Simulation summary

At the PBEsol0 level, BBr₂Mg₂O₃Rb in #155 shows a calculated Eg^dir of 6.372 eV.